DFT results

Within r²SCAN+rVV10, N$_{2}$H$_{4}$ on fluorinated r-SnO$_{2}$(110) with terminal and bridging F densities of 4.7 and 4.7 nm⁻² (molecular adsorbate, areal density 0.78 nm⁻²) is found to have a shortest bond from adsorbate N to surface Sn of 2.28 angstrom, a minimum H-bond length, adsorbate N-H···F (H···acceptor distance) of 2.09 angstrom, a largest N-H bond length change upon adsorption of 0.011 angstrom and a largest N-N bond length change, adsorbed minus free molecule of -0.009 angstrom.